DFT results

When cubic double perovskite Cs2InSbBr6 is calculated with r2SCAN meta-GGA, the net magnetic moment μ is 0.00 μB per atom.
When S8 Si3 Sn1 (P1) is calculated with r2SCAN+rVV10, the net magnetic moment μ is 0.00 μB per atom.
We ran r2SCAN meta-GGA on Cu1 Ga1 Pd1 Pt1 (P4/nmm) and found that its net magnetic moment μ is 0.00 μB per atom.
We ran r2SCAN meta-GGA on Ba2 Bi2 Nb3 O12 (I4/mmm) and found that its net magnetic moment μ is 0.00 μB per atom.
When K4 Pd1 Sn4 (P42/nmc) is calculated with DFT (PBE), the net magnetic moment μ is 0.00 μB per atom.
We ran DFT (PBE) on HfTaO3(BO3) (R3) and found that its net magnetic moment μ is 0.00 μB per atom.
When C2 Na2 Ni1 (P-3m1) is calculated with r2SCAN+rVV10, the net magnetic moment μ is 0.00 μB per atom.
We ran r2SCAN meta-GGA on Cl2 O5 Rh2 Sr3 (I4/mmm) and found that its net magnetic moment μ is 0.00 μB per atom.
When Mn4 Pd1 Pt1 (P4/mmm) is calculated with r2SCAN meta-GGA, the net magnetic moment μ is 0.00 μB per atom.
We ran r2SCAN meta-GGA on Cl1 Sb1 Te1 (P3m1) and found that its net magnetic moment μ is 0.00 μB per atom.
We ran r2SCAN meta-GGA on sodium aurate (C2/c) and found that its net magnetic moment μ is 0.00 μB per atom.
When As1 Li4 Pb1 Rh2 (I-42d) is calculated with DFT (PBE), the net magnetic moment μ is 0.00 μB per atom.
When As1 B1 O3 (P21/c) is calculated with DFT (PBE), the net magnetic moment μ is 0.00 μB per atom.
When Nb5Be2Si (I4/mcm) is calculated with r2SCAN meta-GGA, the net magnetic moment μ is 0.00 μB per atom.
We ran r2SCAN meta-GGA on B4 Co9 U5 (P6/mmm) (remark: the magnetic order is undecided) and found that its net magnetic moment μ is 0.00 μB per atom.
When manganese mononitride (P63mc) is calculated with r2SCAN meta-GGA, the net magnetic moment μ is 0.00 μB per atom.